Computed values

* orthorhombic (Pca2_1) Hf$_{0.5}$Zr$_{0.5}$O$_2$(111) ferroelectric capacitor with Ru(0001) electrodes at zero bias, 6 cation planes thick, ordered alloy, hcp Ru strained to fit the film, abrupt single-domain model, polarization counted from cubic fluorite, with Hf in place of all the outermost cations at its top interface, polarized toward the top interface: r2SCAN+rVV10 (remark: not checked against measurements) out-of-plane polarisation at the film centre normalised to the bulk value 105 %
* short-circuited Pt/o-Hf$_{0.5}$Zr$_{0.5}$O$_2$/Pt heterostructure (polar Pca2_1 phase, all layers (111)-oriented), 6 cation planes thick, ordered alloy, fcc Pt strained to fit the film, abrupt single-domain model, polarization counted from cubic fluorite, with 1 O added for each outermost cation at its top interface, polarized away from the top interface: r2SCAN+rVV10 (remark: not checked against measurements; an electrode reconstructed) out-of-plane polarisation at the film centre normalised to the bulk value 77 %
* shorted capacitor of polar (Pca21) ZrO2 (001) on Ti-ended TiN(111) and under Mo(110), 8 cation planes thick, rock-salt TiN and bcc Mo strained to fit the film, abrupt single-domain model, polarization counted from cubic fluorite, polarized toward the top interface: r2SCAN+rVV10 (remark: not checked against measurements) out-of-plane polarisation at the film centre normalised to the bulk value 109 %
* zero-bias junction of FE HfO$_2$(001) (Pca2_1) with Ti-terminated TiN(111) on both sides, 8 cation planes thick, rock-salt TiN strained to fit the film, abrupt single-domain model, polarization counted from cubic fluorite, with 1/2 O removed and 1/2 N added for each outermost cation at its top interface, polarized toward the top interface: r2SCAN+rVV10 (remark: not checked against measurements; a band edge is near the Fermi level in r2SCAN+rVV10, so carriers may spill into the film) out-of-plane polarisation at the film centre normalised to the bulk value 87 %